Calculated properties

| Formula | Space group | Functional | Result | lab value |
|---|---|---|---|---|
| Nb4Ta19CrS16 | Pm, #6 | r²SCAN+rVV10 | density 10.09 g/cm³; energy above competing phases 43 meV/atom; cohesive energy 6.82 eV/atom; states at Fermi level 0.20 per eV per atom | - |
| PaRbN2 | R-3m, #166 | r2SCAN | density 7.56 g/cm³; energy above competing phases -49 meV/atom; cohesive energy 5.53 eV/atom | - |
| SrI2 | Pbca | r2SCAN | density 4.43 g/cm³; energy above competing phases 9 meV/atom; cohesive energy 3.38 eV/atom | density = 4.55 g/cm³, cohesive energy = 224.2 kcal/mol |
| La4O5 | P-3m1, #164 | r2SCAN | density 6.39 g/cm³; energy above competing phases 10 meV/atom; cohesive energy 6.72 eV/atom; states at Fermi level 0.06 per eV per atom | - |